Simulation summary

a t-ZrO2 (101) slab in vacuum (P42/nmc, 5 cation layers) (top and bottom surfaces each with 4 O swapped for as many NH per 45 Å², Miller indices of the 3.6 × 3.6 × 5.2 Å cell) was studied in r2SCAN+rVV10 (remark: not checked against measurements; sensitive to the arrangement of H; the k-mesh can miss a band edge), where its depth of the valence band maximum below the higher of the two surface vacuum levels equals 5.45 eV, its depth of the valence band maximum below the lower of the two surface vacuum levels equals 5.38 eV, its electron affinity E_ea of the termination with the higher vacuum energy equals 1.47 eV and its lower-vacuum-level-side electron affinity equals 1.40 eV.
a vacuum-separated Hf0.5Zr0.5O2 (111) slab containing 6 cation planes and constructed from the non-centrosymmetric orthorhombic structure (space group Pca2_1) (polar axis c, Hf and Zr in alternate planes, with 1 × (OH⁻ added on the positive face and H⁺ added on the negative face), doped with 2 La for Hf and 1 O vacancy per 45 Å² cell, dopants in the outermost cation layer at the polarization's positive face) was studied in one-shot HSE06 on r2SCAN+rVV10 orbitals and geometries (remark: not checked against measurements; sensitive to the arrangement of H; the k-mesh can miss a band edge), where its ionisation energy E_I on the P+ side equals 6.36 eV, its IP (P⁻ surface) equals 7.03 eV, its electron affinity of the positive polar surface equals 0.78 eV, its P− surface electron affinity equals 1.45 eV and its theoretical E_g (counting any surface states) equals 5.6 eV.
Within r2SCAN+rVV10, a freestanding Hf0.5Zr0.5O2 membrane with (001) faces and 6 cation layers, derived from the monoclinic P21/c polymorph (Hf and Zr in alternate planes, 2×1 cell, bare, doped with 1 Si for Hf per 53 Å² cell, dopants in the second cation layer at the face with the lower vacuum level before doping) (remark: not checked against measurements; the k-mesh can miss a band edge) is found to have an IE on the side of the slab with the higher vacuum level before doping of 7.77 eV, an ionisation potential at the surface with the lower vacuum level before doping of 7.37 eV, an electron affinity at the face with the higher pre-doping vacuum level of 3.64 eV, an EA on the side with the lower vacuum level before dopant incorporation of 3.23 eV and a theoretical E_g (counting any surface states) of 4.1 eV.
a freestanding (100)-oriented cubic fluorite CeO2 (Fm-3m) film 6 cation layers thick (HF uptake: 3 per 29 Å² per face) was studied in one-shot HSE06 on r2SCAN+rVV10 orbitals and geometries (remark: this method missed its lab check; some molecules are loosely bound and turn easily; sensitive to the arrangement of H; the k-mesh can miss a band edge), where its ionisation potential from the bulk valence band maximum averaged over the two faces equals 8.24 eV.